reaction Ni(CH2CHCH2)(Cp)* → Ni(cyclo[CCHCHCHCH])(CH2CHCH2)* + H* on Ni/Si-terminated NiSi(111) precovered with 7.8 Ni per nm², 1.16 nm² cell | harmonic transition-state theory on optB88-vdW//rev-vdW-DF2 (remark: the same calculation in rev-vdW-DF2 missed its lab check on clean surfaces' barriers; may be too fast, as any rise to the separated fragments isn't counted) | log₁₀ of the surface reaction probability per collision from the gas phase at 300 °C 0.0
dissociation of adsorbed H$_{2}$O into adsorbed OH and H on Ru(10-15) at an EtCp precoverage of 1.8 nm⁻², 1.69 nm² cell | harmonic transition-state theory on optB88-vdW//rev-vdW-DF2 (remark: the same calculation in rev-vdW-DF2 missed its lab check on clean surfaces' barriers; any barrier to entering the layer is left out) | log10 of the reactive sticking probability at 300 °C, assuming no blocking by the layer -0.7
the reaction Ir(EtCp)(chd)* → Ir(cyclo[CH2CHCHCHCHCH])(EtCp)* + H* on Ir(211) precovered with 1.6 (EtCp) per nm², 1.82 nm² cell, chd: 1,3-cyclohexadiene | harmonic transition-state theory on optB88-vdW//rev-vdW-DF2 (remark: the same calculation in rev-vdW-DF2 missed its lab check on clean surfaces' barriers; may be too fast, as any rise to the separated fragments isn't counted) | log10 of the reactive sticking probability at 300 °C, assuming no blocking by the layer 0.0
the reaction chd* → cyclo[CH2CHCHCHCHCH]* + H* on Mo(110) precovered with 2.3 (EtCp) per nm², 1.75 nm² cell, chd: 1,3-cyclohexadiene | harmonic transition-state theory on rev-vdW-DF2 (remark: this method missed its lab check on clean surfaces' barriers; any barrier to entering the layer is left out; may be too fast, as any rise to the separated fragments isn't counted) | log10 of the reactive sticking probability at 300 °C, assuming no blocking by the layer 0.0
Rh(acac)3* → Rh(CH$_{3}$C(O)CHC(CH$_{2}$)O)(acac)2* + H* on Rh(211)/H (10.1 H per nm²), 1.78 nm² cell, acac: acetylacetonate | harmonic transition-state theory on optB88-vdW//rev-vdW-DF2 (remark: the same calculation in rev-vdW-DF2 missed its lab check on clean surfaces' barriers; any barrier to entering the layer is left out; may be too fast, as any rise to the separated fragments isn't counted) | log10 of the reactive sticking probability at 300 °C, assuming no blocking by the layer 0.0